Simulation summary

1. triclinic RuP4, V_P^0 center (site 2 of 6), supercell size: 30 atoms: PBEsol average outward displacement of the defect's nearest neighbors -0.044 Å, maximum host-atom displacement Δr_max 0.235 Å
2. tetragonal ScSi2NbO8 [I-4m2, No. 119], Nb_Si^0 center (site 2 of 2), 36-atom supercell, elemental reference states: PET-OMat-S (machine-learned potential) E_form 2.72 eV
3. SnGe10Si [Pm]: PBEsol near-Fermi-level density of states (DOS, window half-width ≈ 0.4 eV) 0.042 states/eV per atom
4. rhombohedral AuCu4 [R-3m, No. 166], (10-11) surface plane, d_slab = 9.2 Å: vdW-DF-C09 (remark: doubtful: it includes the strain energy of another functional's geometry) surface energy 1.84 J/m² [expt.: Cu0.8Au0.2 (alloy): mean surface energy = 1.16 J/m² (1123 K)]
5. monoclinic ZrTiSi2 [P21/m, No. 11], (010) surface plane, d_slab = 3.7 Å: r2SCAN (remark: doubtful: it includes the strain energy of another functional's geometry) surface energy 1.91 J/m²
6. 4H-SiC, (10-10) surface plane, H-terminated 10.7 Å slab: r2SCAN z_max − z_min of the non-H nuclei in the slab 9.741 Å, closest contact distance among atoms other than hydrogen 1.872 Å
7. 3R-NbS2 [R3m, No. 160], free-standing 2D crystal, 3L: rev-vdW-DF2 cleaving energy 0.41 J/m²
8. trigonal CdZnSe2 [P3m1, No. 156], (11-20) surface plane, d_slab = 6.3 Å: PBE+D3(BJ) ionization potential (IP) 5.89 eV
9. VTaTe4 [P2/m], sheet, 1 layer: PBE+D3(BJ) calculated VBM–CBM gap 0.00 eV
10. monoclinic Ga2LuScO6 [Cm, No. 8]: PBEsol0 (remark: doubtful: it includes the strain energy of another functional's geometry) enthalpy of mixing ΔH_mix from the Cm end members GaLuO3 and GaScO3 -13.05 meV atom⁻¹
11. tetragonal KCuMnS2 [I-4m2, No. 119], (100) surface plane, d_slab = 5.8 Å: PBEsol calculated VBM–CBM gap 0.00 eV
12. orthorhombic TiVO4 [Cmmm, No. 65]: PBEsol magnetic moment per atom 0.17 μ_B/atom